We ran SCAN on ordered Na0.25Li0.75Br in Pm-3m (remark: doubtful: it includes the strain energy of another functional's geometry) and found that its mixing enthalpy with respect to Fm-3m NaBr and Fm-3m LiBr is 19.02 meV atom⁻¹.